amorphous Ga-Zn oxide (Ga:Zn = 1:2), O atom (neighbours Ga at 1.95 Å (which has 4 O), Ga at 1.95 Å (4 O), Ga at 1.97 Å (3 O), Zn at 2.20 Å (4 O); 2.59 Å from the defect) at an O vacancy (charge 0; the missing O was bonded to 2 Ga and 2 Zn; nearest metals Ga at 1.6 Å, Ga at 1.7 Å, Zn at 2.6 Å, Zn at 2.8 Å and Zn at 3.3 Å) by LAK with a full core hole on r²SCAN geometries (remark: such values missed their lab check; a learned potential made the glass; includes a lasting rearrangement of the glass) → oxygen K-edge absorption threshold shift ΔE relative to the same atom in the absence of the defect 0.08 eV, centre-of-gravity shift of the O K-edge absorption spectrum with respect to the same atom in the defect-free cell -0.36 eV
aqueous conversion of [Sc(SO4)(OH)(H2O)5] (pentagonal bipyramidal, singlet, ligand bound by 1 sulfuryl O) to [Sc(SO4)(OH)(H2O)4] (octahedral, singlet, ligand bound by 1 sulfuryl O), balanced by liquid water; ligand, in any protonation state: sulfate by LC-ωPBE-D3(BJ)/SMD//B3LYP-D4 with no outer waters (remark: not checked against measurements) → standard Gibbs energy change (ΔG°, 25 °C) -23.8 kJ/mol
amorphous ternary oxide containing gallium and zinc in a mole ratio of 5 to 1, Ga atom (bonded to 4 O at 1.83 to 1.90 Å) (the 2nd highest in coupling of 3 such), defect-free, quenched sample 7 by HSE06 on r²SCAN geometries (remark: such values missed their lab check; a learned potential made the glass) → nuclear quadrupole coupling constant C_Q of ⁷¹Ga -13.4 MHz
elementary step CHCCHO* + * → CHCCH* + O* on Rh(100) by RPBE//rev-vdW-DF2 (remark: not checked against measurements) → ΔE of reaction with adsorbates at infinite separation 0.22 eV